DFT results

C8H9NOS (P-1), at 3 GPa by HSE06+D3 => calculated VBM–CBM gap 4.41 eV
CoNi12Au3 (P4/mmm, no. 123) by PET-OMat-S (machine-learned potential) => stiffness matrix element C44 97.84 GPa, Poisson's ratio from the Hill-averaged bulk and shear moduli 0.327, polycrystalline P-wave velocity 4.961 km/s, speed of sound (shear waves, polycrystal) 2.514 km/s, θD^el 365.2 K
AuBi (P63/mmc) by HSE06 hybrid DFT => bulk elastic modulus 84 GPa
YTiPt6 (P4/mmm, no. 123), sheared by +3.38% between the [110] and [001] axes by HSE06 hybrid DFT => density of states within about 0.2 eV of the Fermi energy 0.336 states/eV per atom, E_strain 6.541 meV/atom, shearing stress 3.894 GPa
ordered Hg0.4Zn0.6S0.8Se0.2 (I-4m2, no. 119) by r2SCAN meta-GGA => directional harmonic mean hole mass ⟨1/mh*⟩⁻¹ 0.257 mₑ
alpha-tetrathiafulvalene (C6H4S4), +0.5% isotropic strain within the (001) plane by HSE06+D3(BJ) (remark: doubtful) => electron effective mass m* 1.33 mₑ
Ti6PdIn (Pm-3, no. 200), at 1.5 GPa by HSE06 hybrid DFT => calculated VBM–CBM gap 0.00 eV
silver metaniobate (R-3, no. 148) by HSE06+BSE => lowest direct exciton binding energy 0.618 eV, energy of the first bright exciton 3.305 eV, BSE refractive index at 589 nm 2.357
CoPt6Ni5 (Cmmm, no. 65) by EAM (force field) => Voigt–Reuss–Hill shear modulus 58.04 GPa, polycrystalline Young's modulus (Hill) 159.9 GPa, Poisson's ratio from the Hill-averaged bulk and shear moduli 0.377, polycrystalline P-wave velocity 4.206 km/s, speed of sound (shear waves, polycrystal) 1.867 km/s, θD^el 269.2 K
RuTiTaO6 (P42nm), -1.5% biaxial strain in the (001) plane, other dimensions held by r2SCAN meta-GGA => maximum site-projected spin moment 0.814 Bohr magnetons, E_strain 9.430 meV/atom, half-trace of the in-plane stress tensor (compression negative) -8.825 GPa
Co4Ni3Ir (P2/m) by SevenNet-l3i5 (machine-learned potential) => average volume per atom 11.3 Å³/atom
Ta3Ni (Pm-3n, no. 223), at the lattice parameters of Ta3Ru by PBEsol+DMFT => calculated VBM–CBM gap 0.00 eV
ordered Ga0.5Al0.5N (Cm, no. 8), -0.8% isotropic strain within the (001) plane by r2SCAN meta-GGA => electron effective mass m* 0.26 mₑ
CsScTe2 (Ama2, no. 40) by PET-OMAD-S (machine-learned potential) => Voigt–Reuss–Hill shear modulus 2.51 GPa, polycrystalline Young's modulus (Hill) 6.74 GPa, Poisson's ratio from the Hill-averaged bulk and shear moduli 0.341, polycrystalline P-wave velocity 1.666 km/s, speed of sound (shear waves, polycrystal) 0.819 km/s, θD^el 75.34 K
NbWGe2Si2 (C2/m), at 2.5 GPa by r2SCAN meta-GGA => density of states within about 0.2 eV of the Fermi energy 0.240 states/eV per atom
ordered Cd0.75Zn0.25S0.5Te0.5 (R3m, no. 160), +1% isotropic strain within the (0001) plane by PET-MAD-S 1.6 (machine-learned potential) => average volume per atom 28.8 Å³/atom